At the PBEsol + Boltzmann transport with a constant relaxation time level, L12 LaPd3 (Pm-3m) (r2SCAN structure) (remark: the same calculation in r2SCAN missed its lab check on Hall coefficients for a constant mean free path) shows an ordinary Hall coefficient R$_{0}$ in the weak-field limit at 295 K (negative for electron-like carriers) of 0.839 ×10⁻¹⁰ m³/C. At the ωB97M-V//PBE0-D3(BJ) level, the gas-phase reaction Si(OMe)3(OtBu) → Si(OMe)3 + OtBu (remark: not checked against measurements) shows a BDE_298 of 532.5 kJ/mol, a free energy change ΔG for the reaction at 298 K, 1 bar of 473 kJ/mol, a free energy change ΔG for the reaction at 500 K, 1 bar of 431 kJ/mol and a free energy change ΔG for the reaction at 700 K, 1 bar of 389 kJ/mol. At the r2SCAN-D4/SMD//B3LYP-D4 with no outer waters level, the aqueous conversion of [Cu(SO4)(H2O)3]⁻ (roughly tetrahedral, singlet, ligand bound by 1 sulfuryl O) to [Cu(SO4)(H2O)2]⁻ (T-shaped, singlet, ligand bound by 1 sulfuryl O) (balanced by liquid water; ligand, in any protonation state: sulfate) (remark: not checked against measurements) shows a standard Gibbs free energy change at 25 °C of -1.9 kJ/mol. At the PBE0-D3(BJ)//ωB97X-D3(BJ) level, the gas-phase protolysis MnCp2 + N2H4 → Mn(NH2NH)Cp + CpH (remark: the same calculation in ωB97M-V missed its lab check on transition metals' reaction enthalpies; a ground state's spin is unsure) shows an enthalpy change of the reaction at 298 K of 80.3 kJ/mol. According to rev-vdW-DF2, MoO$_{2}$F adsorbed on C-precovered Mo(110) with 7.1 C atoms per nm² (1.12 nm² cell) (remark: this method missed its lab check on clean surfaces; the surface itself rearranges; the layer has a lower arrangement that the search missed; the search may have missed a lower arrangement of the layer; may include a further rebuilding of the surface) has a chemisorption or physisorption energy (negative if bound) of -5.80 eV and a change in adsorption energy relative to the clean surface (positive = weaker binding) of -0.49 eV. According to r2SCAN+rVV10, a 3-atom Nb cluster on Si(111), with one H on each top Si atom (lowest form found, including any reaction with the surface) (remark: it reacts with the surface, and a lower structure may well be missing) has a shortest intracluster Nb–Nb distance of 2.46 angstrom, a closest contact with a surface H atom of 1.97 angstrom, a Q$_{Bader}$ of the cluster of 2.89 e, a Hirshfeld net spin population N↑ − N↓ of the cluster of 0.0 μ_B and an adhesion energy from a single-point free-cluster reference at the supported geometry (positive if bound) of 8.59 eV. At the r2SCAN + Boltzmann transport with a constant mean free path level, famatinite Cu3SbS4 (I-42m) (r2SCAN structure) (remark: not checked against measurements; it has a gap, or nearly one, in some functional, so may be no metal) shows an orbital contribution to the transverse MR ratio (3-axis avg., B·λ = 100 T·nm) of 3.4 %, an orbital contribution to the transverse MR ratio (3-axis avg., B·λ = 1000 T·nm) of 120 %, an ordinary (orbital) longitudinal magnetoresistance averaged over three axes at a field–mean-free-path product of 100 T nm of 2.4 % and an ordinary (orbital) longitudinal magnetoresistance averaged over three axes at a field–mean-free-path product of 1000 T nm of 26 %. At the r2SCAN+rVV10 level, monoclinic (P21/c) Hf0.5Zr0.5O2 with Al on 6.25% of the cation sites, Si on 3.12% of the cation sites and compensating vacancies on 1.56% of the O sites (stress-free, one quasi-random Zr15Hf14Al2SiO63 cell) shows an ECN(Al) of 5.2, a mean bond length around Al of 1.930 angstrom, an ECN(Hf) of 6.4, a mean bond length around Hf of 2.115 angstrom, an ECN(Zr) of 6.3 and a mean bond length around Zr of 2.121 angstrom.